Simulation summary

At the DFT-PBEsol level, the copper (100) surface with a quarter of its top-layer atoms replaced by tungsten (remark: the added element's arrangement is assumed) shows an εd (surface-layer Cu, EF = 0) of -2.60 eV and an εd (surface-layer W, EF = 0) of -0.45 eV.